Calculated properties

The neutral Va(S) defect (site 3 of 5) in a sheet of Hf₂TiS₅Se (periodic cell with 27 atoms) was studied in r²SCAN, where its net spin moment of the cell equals 2 μB and its largest spin moment on one atom equals 0.472 μB. Within HSE06, the (010) surface of Cd4ZnSeTe4 in Cm (6.7 Å film) is found to have an ionization energy of 5.82 eV. Within r²SCAN, SrHgPb(112̄0) in P6₃mc, no. 186 (t_film = 10.0 Å) is found to have a computed smallest direct gap of 0.186 eV. Within r²SCAN, AgBiF4 in P4/mmm is found to have a lattice constant a of 3.960 Å, a lattice constant c of 5.806 Å, a density of 7.166 g/cm³, a mean distance to the nearest neighbour of 2.405 Å and a mean distance from Bi to its 8 nearest neighbours of 2.379 Å. Within OFR2, the neutral Va(Y) defect (next to 3 P and 3 S) in Y₈CP₃S₄ in R3̄m, no. 166 (periodic cell with 32 atoms) is found to have a density of states within about 0.4 eV of the Fermi level of 0.195 states/eV per atom. BaIr₂PdGa₄(112̄0) in R3̄m, no. 166 (t_film = 6.4 Å) was studied in HSE06 (remark: doubtful: it includes the strain energy of another functional's geometry), where its surface energy equals 1.09 J/m2. Au₄Hf₂ZrSn₄ in Fmm2, no. 42 was studied in HSE06, where its computed widest gap near the Fermi level equals 0.626 eV and its computed gap between filled and empty levels equals 0.626 eV. Within PBEsol, δ-Pd₂Al₃ is found to have a volume of 15.8 Å³/atom. Within PBEsol, the neutral Zn(Hg) defect (site 1 of 2) in HgZn₂S₃ in R3, no. 146 (periodic cell with 24 atoms) is found to have a computed widest gap near the Fermi level of 1.063 eV and a computed gap between filled and empty levels of 1.063 eV. Within LAK, the Ag(Si) defect in Mg₂SiO₄ in P3̄m1, no. 164 (1-in-4 replacement) is found to have a net spin moment of the cell of 1 μB and a largest spin moment on one atom of 0.654 μB. Within PBEsol, Ti₄AgAu₃Zn₈ in I4/mmm, no. 139 is found to have an energy of formation of -0.20 eV/atom. Ga substituting for Sn in SnGe7 in P-4m2 (1 in 4) was studied in r²SCAN, where its lattice constant a equals 4.062 Å, its lattice constant c equals 11.59 Å, its mean distance from the doped site to its 4 nearest neighbours equals 2.449 Å and its change in volume per atom equals -1.709 %. Within r2SCAN+rVV10, LiH₄AsCO₃ in P2₁/c, no. 14 is found to have a volume of 10.3 Å³/atom. ScZrIn(101̄0) in P6₃/mmc, no. 194 (t_film = 13.0 Å) was studied in rev-vdW-DF2, where its work function equals 3.76 eV. A neutral Ga vacancy (site 6 of 6) in Ga6P2AsSb3 in P1 (24-atom cell) was studied in HSE06, where its computed gap between filled and empty levels equals 0.000 eV. Within rMGGAC, FrCrSe₂(112̄0) in R3m, no. 160 (t_film = 7.7 Å) (remark: doubtful) is found to have an electron affinity of 1.80 eV.